Computed values

- low-density a-InGaZnO4 model with ρ = 5.53 g·cm⁻³, O atom (bonded to 2 In and 1 Ga; 3.90 Å from the defect) at interstitial H (charge -1; as H on metal; nearest metals Zn at 1.7 Å, In at 1.9 Å, Zn at 3.0 Å, Ga at 3.3 Å and Ga at 3.5 Å): HSE06 on r²SCAN geometries (remark: such values missed their lab check; a learned potential made the glass; usually not the lowest form at this charge) ¹⁷O quadrupolar coupling constant C_Q 5.34 MHz